Computed values

Q: What does SevenNet-0 (machine-learned potential) give for HfZr3S8 (Amm2)?
A: The G_VRH is 19.37 GPa and the modulus of elasticity (Hill average) is 55.05 GPa.

Task: estimate the PBE result for MoW2ZrN4 (P2/m) (remark: doubtful: the k-mesh, or the interpolation on it, may be too coarse).
Answer: average DOS within approximately ±0.2 eV of the Fermi level 0.414 states/eV per atom

Q: What does PBEsol give for 4H-zinc(II) sulfide (P6_3mc) (-1.5% biaxial strain in the (0001) plane)?
A: The strain energy per atom is 4.645 meV per atom and the average in-plane normal stress (+ tensile, − compressive) is -2.454 GPa.

Task: estimate the PBEsol result for AgSb3 (Pm-3m) (on the lattice of AgBi3) (remark: doubtful).
Answer: mean Fermi velocity ⟨vF⟩ 5.725 10⁵ m/s

Task: estimate the PBEsol result for GaSc4N5 (I4/m).
Answer: V/N 10.9 Å^3/atom

Q: What does PBE+U give for CrCdCa3O6 (R-3c)?
A: The calculated gap between occupied and unoccupied bands at the sampled k-points (may overestimate the band gap, reported as 0 below 0.1 eV) is 1.20 eV.

Q: What does EAM (force field) give for PtCo3Fe4 (Cmmm) (-2% uniaxial strain along [010])?
A: The strain energy per atom is 1.435 meV per atom and the σ_uniaxial (tensile > 0) is -1.996 GPa.

Q: What does revTPSS give for a two-dimensional structure of Sn3Se5S (remark: doubtful)?
A: The valence band maximum below the vacuum level is 6.28 eV.

Task: estimate the PBEsol result for monoclinic soda ash (+3% uniaxial strain along [001]).
Answer: strain energy per atom 1.188 meV per atom and σ_uniaxial (tensile > 0) 1.343 GPa

Q: What does rVV10 give for a two-dimensional structure of ZrHfSe4 (+2% uniaxial strain along a shortest lattice vector)?
A: The hole effective mass (harmonic mean over directions) is 0.158 mₑ.

Task: estimate the PET-MAD-S 1.6 (machine-learned potential) result for Ti2ZrWSi8 (Amm2).
Answer: V/N 14.6 Å^3/atom

Task: estimate the PET-OMat-S (machine-learned potential) result for Ni9PdFeMn (P4mm).
Answer: bulk modulus B0 181 GPa

Q: What does SevenNet-0 (machine-learned potential) give for Re2AuNaO8 (I-4)?
A: The ΔEf is -1.41 eV per atom.

Q: What does PBEsol give for Fe2Cr (Fmmm) (+1% biaxial strain in the (001) plane, other dimensions held)?
A: The net spin moment is 0.00 μB per atom.

Task: estimate the r2SCAN result for Pb2Ni3S2 (R-3m) (+2% biaxial strain in the (0001) plane, other dimensions held).
Answer: average nearest-neighbour interatomic distance 2.361 Å, distance from sulfur to the closest atom in its first coordination shell 2.169 Å and maximum first-shell bond length around sulfur 2.169 Å

Task: estimate the vdW-DF2 result for AlGa5P5As (Cm) (-0.5% biaxial strain in the (001) plane).
Answer: calculated minimum direct band gap 1.215 eV

Q: What does PBE give for Pb2MnSr (I4/mmm) (remark: not the ground state)?
A: The average DOS within approximately ±0.2 eV of the Fermi level is 0.796 states/eV per atom, the DOS spin polarization near EF is -15.38 % and the maximum spin magnetic moment on a single atom is 3.763 μB.

Task: estimate the PET-OMat-S (machine-learned potential) result for Mg6AuSb (Amm2).
Answer: ΔEf -0.20 eV per atom

Task: estimate the PBE result for Ni13Mn4Nd2 (R3m).
Answer: V/N 13.4 Å^3/atom

Q: What does r2SCAN give for CuNi3Zn4 (I4/mmm) (+0.8% biaxial strain in the (001) plane)?
A: The cell length a is 5.351 Å, the unit-cell edge length c is 6.634 Å, the ρ is 8.763 g cm⁻³, the average nearest-neighbour interatomic distance is 2.516 Å, the distance from copper to the closest atom in its first coordination shell is 2.516 Å and the maximum first-shell bond length around copper is 2.675 Å.

Q: What does PBEsol give for Ni5Ge3 (C2/c) (+2% uniaxial strain along [001], other dimensions held)?
A: The average nearest-neighbour interatomic distance is 2.364 Å, the distance from nickel to the closest atom in its first coordination shell is 2.334 Å and the maximum first-shell bond length around nickel is 2.850 Å.

Q: What does PBEsol give for Ni3Cu3Si2 (Pmm2)?
A: The average DOS within approximately ±0.2 eV of the Fermi level is 0.496 states/eV per atom.

Task: estimate the MACE-MPA-0 (machine-learned potential) result for AgLi5O2S (P4/mmm) (+0.75% uniaxial strain along [100]).
Answer: strain energy per atom 0.192 meV per atom and σ_uniaxial (tensile > 0) 0.588 GPa

Q: What does LDA give for Al4InAs4Sb (Imm2)?
A: The ΔEf is -0.33 eV per atom.

Task: estimate the SevenNet-0 (machine-learned potential) result for Al2BiLaO6 (I-42m).
Answer: V/N 11.0 Å^3/atom

Task: estimate the PBEsol result for Zr3Si3N8 (R-3m) (+0.5% uniaxial strain along [11-20]).
Answer: strain energy per atom 0.171 meV per atom and σ_uniaxial (tensile > 0) 1.053 GPa

Q: What does PBE give for L12 NbRu3 (Pm-3m) (remark: without LO-TO splitting)?
A: The highest optical phonon frequency at Γ is 197 1/cm.

Task: estimate the PBEsol result for GaScO3 (P6_3/mmc) (-1.2% biaxial strain in the (11-20) plane).
Answer: V/N 10.8 Å^3/atom

Q: What does PW91 give for a two-dimensional structure of VHf2Se6 (+1% biaxial strain in its plane)?
A: The net spin moment is 0.13 μB per atom.

Q: What does PBEsol give for In4NPAs2 (P-42m) (at 2 GPa)?
A: The cell length a is 5.693 Å, the unit-cell edge length c is 5.715 Å, the ρ is 5.864 g cm⁻³, the average nearest-neighbour interatomic distance is 2.349 Å, the distance from phosphorus to the closest atom in its first coordination shell is 2.526 Å and the maximum first-shell bond length around phosphorus is 2.526 Å.

Task: estimate the PBE result for SnPbTe2 (P4/mmm).
Answer: G_VRH 26.14 GPa, modulus of elasticity (Hill average) 64.32 GPa, elastic modulus C11 73.11 GPa, elastic modulus C12 42.18 GPa, elastic modulus C13 4.05 GPa and elastic modulus C33 111.4 GPa

Task: estimate the MACE-MPA-0 (machine-learned potential) result for FeGeSSe (Pmc2_1) (remark: not the ground state).
Answer: elastic Debye temperature θD 248.6 K